W (space group Pm-3n), interstitial Mn by optB86b-vdW on r2SCAN geometries (remark: not checked against measurements) → solution energy of Mn relative to bulk Mn 4.65 eV
SiH3CH3(a) → SiH2CH3(a) + H(a) on Si-terminated t-MoSi2(112) predosed to a coverage of 16.9 F atoms/nm², simulation cell of 1.24 nm² in the surface plane by optB88-vdW//rev-vdW-DF2 (remark: not checked against measurements; the surface itself rearranges; the layer rearranges into a higher form than its reference, and a lower one may exist; an adsorbed state may be short-lived; the layer has a lower arrangement that the search missed; may include a further rebuilding of the surface) → Δ_rE for separately adsorbed species 0.53 eV
α-cristobalite SiO2(101) at a hydroxyl coverage of 4.9 nm⁻² (one OH per silanol Si), reaction O-AlMeCl* + OH → O-AlCl(CH2)* + H2O (hydrogen abstraction by a radical; following O-H* + AlMe2Cl → O-AlMeCl* + CH4; the grafted Al is bonded to one O and one OH of the surface), periodic cell with a 1.63 nm² cross section by r2SCAN+rVV10 → outward dipole of the supercell after the reaction and removal of any gaseous by-product, minus that of the pre-reaction surface 0.00 e Å
strained SiO2 cluster model Si(OH)2O(SiH2O) (ring), Si-O bond of Si(OH)2-O, aqueous cleavage by HF with H3PO4, 1 M pre-complexed etchant, +3 explicit H2O, associative route by PBE0-D3(BJ)/SMD//B3LYP-D4 (remark: this method missed its lab check) → ΔG of the reactant complex vs. separated reactants (25 °C) 7.6 kJ mol⁻¹, free energy of TS1 (Si–F formation with H transfer) relative to the isolated reactants at 25 °C 21.3 kJ mol⁻¹, ΔG(INT) vs. separated reactants (adduct, 25 °C) -22.6 kJ mol⁻¹, Gibbs energy ΔG of the post-reactive complex relative to the reactants at infinite separation (25 °C) -99.0 kJ mol⁻¹
amorphous oxide of In and Ga in the atomic ratio 1:5, O atom (bonded to 3 Ga at 1.80 to 2.01 Å), non-defective cell, melt-quench realization 7 by r2SCAN with semicore states (remark: such values missed their lab check; a learned potential made the glass) → ¹⁷O quadrupolar coupling constant C_Q 5.75 MHz
Au/o-ZrO2/Au stack in short circuit ((001)-oriented Pca2_1 film, (111)-oriented metal), 8 cation planes thick, fcc Au strained to fit the film, abrupt single-domain model, P relative to cubic fluorite, planes numbered from the interface P points away from by r2SCAN+rVV10 (remark: not checked against measurements; an electrode reconstructed) → mean Bader charge per cation in cation plane 7 2.68 e, mean Bader charge per cation in cation plane 8 2.56 e
Ru (space group P63/mmc), cleavage through a sheet of W on Ru sites in the (0001) plane, 3.95 W per nm² or 1 per 4 primitive cells of the plane, neutral cell, cut between atomic planes 2.13 Å apart by r2SCAN → tensile stress across the cleavage plane when rigidly opened by 2.2 Å 7.83 GPa
amorphous phase of In-Ga-Zn-O with 1:4:1 cation stoichiometry, Ga atom (bonded to 4 O; 3.25 Å from the defect) at an O vacancy holding one H (charge -1; as H on metal; the missing O was bonded to 1 In and 2 Ga; nearest metals In at 1.7 Å, Ga at 1.9 Å, Ga at 1.9 Å, Ga at 3.2 Å and Ga at 3.6 Å) by r2SCAN (remark: such values missed their lab check; a learned potential made the glass; metals trap two of the electrons, and in HSE06 such forms are almost never as stable as charge +1) → gallium-71 quadrupolar coupling C_Q 11.8 MHz, quadrupolar asymmetry 0.73
planar-constrained hexagonal h-GaN with 8.33% of the cations replaced by Ca and 8.33% by Zr, lattice-matched in plane to wurtzite (0001), biaxially strained by 0%, one SQS supercell (Ga40Ca4Zr4N48) by r2SCAN+rVV10 → effective coordination number (ECN) of N 3.0, d_mean(N), bond length 1.887 angstrom
GaAs (110) surface, bare before adsorption, with 8.9 × 10¹⁴ O atoms/cm² adsorbed, lateral cell area of 1.35 nm² by r2SCAN+rVV10 (remark: a rebuilt layer, which a real surface needn't reach) → mean net atomic charge (Bader) before modification, surface Ga that gains 1 added O neighbors 0.72 e, q_Ga from Bader analysis, averaged over surface Ga with 1 bonded added O, after modification 1.05 e, mean Ga–As back-bond length before modification, for back bonds that stay intact, surface Ga bonded to 1 of the added O 2.454 angstrom, post-modification average Ga–As back-bond distance (unbroken bonds) at surface Ga sites with 1 added O 2.452 angstrom
hydroxylated bixbyite In2O3(111) surface with a bridging OH density of 3.4 nm⁻², reaction OH* + HCOOH → O2CH* + H2O (surface group's replacement), 1.78 nm² slab cell by ωB97M-V//r2SCAN+rVV10 (remark: not checked against measurements) → reaction energy at the most stable site found, from separated reactants to separated products -0.98 eV
β-Si3N4(0001) with 6.0 × 10¹⁴ NH2/cm² and 6.0 × 10¹⁴ NH/cm², etch step (*N)2(*NH)SiF + HF(g) + H2O(g) → (*N)2SiF2···*NH2 + H2O(g) (HF adding across the Si-N back bond (to *NH), with H2O as the proton's relay; biaxially strained by -2%), periodic slab with a lateral area of 1.44 nm² by transition-state theory on RPBE//r2SCAN+rVV10 (remark: r2SCAN+rVV10 missed its lab check on barriers; other bonds change too) → common logarithm of the rate coefficient in s⁻¹ for crossing the barrier from the adsorbed state at 25 °C -14.6, common logarithm of the rate coefficient in s⁻¹ for crossing the barrier from the adsorbed state at 250 °C -3.1, common logarithm of the rate coefficient in s⁻¹ for crossing the barrier from the adsorbed state at 600 °C 3.0
tetragonal PbTiO3(001) thin film (space group P4mm) with gold (001) top and bottom electrodes shorted together, 16 cation planes from TiO2 at the bottom to PbO at the top, Au (fcc) strained to the film's in-plane cell, sharp-interface monodomain model, P directed bottom to top after flipping spontaneously by RPBE on r2SCAN+rVV10 geometries (remark: not checked against measurements; the electrode is strained by up to 5.7%) → out-of-plane electric field E_z inside the film (negative if antiparallel to P) -2.2 MV/cm
gaseous Rh(OMe)3, name: trimethoxorhodium by G0W0@ωB97X-D3(BJ)//ωB97X-D3(BJ) (remark: not checked against measurements) → ionisation energy of occupied level 7, counted from the highest, degenerate levels grouped 15.3 eV, ionisation energy of occupied level 8, counted from the highest, degenerate levels grouped 15.3 eV, ionisation energy of occupied level 9, counted from the highest, degenerate levels grouped 15.8 eV, ionisation energy of occupied level 10, counted from the highest, degenerate levels grouped 15.9 eV, ionisation energy of occupied level 11, counted from the highest, degenerate levels grouped 16.2 eV, ionisation energy of occupied level 12, counted from the highest, degenerate levels grouped 22.1 eV
gaseous Ti(OtBu)4, name: tetrakis(tert-butoxo)titanium by binary-encounter-Bethe (BEB) theory on G0W0 levels//ωB97X-D3(BJ) (remark: not checked against measurements) → total electron-impact ionization cross section at 10 eV 0.153 Å², total electron-impact ionization cross section at 12 eV 1.45 Å², total electron-impact ionization cross section at 15 eV 6.78 Å², total electron-impact ionization cross section at 20 eV 19.8 Å², total electron-impact ionization cross section at 30 eV 38.7 Å², total electron-impact ionization cross section at 50 eV 54.5 Å²
Ta5N6 (space group No. 193), Ge_Ta, energetically preferred site among the inequivalent ones by PBEsol on r2SCAN geometries (remark: not checked against measurements) → heat of solution of germanium (references: bulk Ge and bulk Ta) 3.58 eV